Simulation summary

According to r²SCAN, BC8 Ge (+1.5% biaxial strain in the (110) plane) has a density of states within about 0.2 eV of the Fermi level of 0.132 states/eV per atom, an energy relative to the unstrained cell of 3.780 meV/atom and a mean in-plane stress, positive in tension of 2.124 GPa.

At the r²SCAN level, Zr3Cu (Pm-3m) shows a calculated band gap of 0.00 eV.